First-principles data

## monoclinic Sc2Pd2GaAl3 (Cm, no. 8)
r2SCAN results
avg. Bader vol. (Sc): 11.8 Å3
avg. Bader vol. (Pd): 28.6 Å3
avg. Bader vol. (Ga): 19.6 Å3
avg. Bader vol. (Al): 12.2 Å3

## rhombohedral Sc4Ni2RhZn (R-3m, no. 166)
r2SCAN results
V_zz(Ni): -0.29 ×10²¹ V/m²
Ni quadrupolar asymmetry parameter η_Q: 0.00
unsigned quadrupole coupling constant (QCC) of Ni: 1.12 MHz
highest Ni NQR frequency: 0.559 MHz
V_zz(Rh): 0.31 ×10²¹ V/m²
Rh quadrupolar asymmetry parameter η_Q: 0.00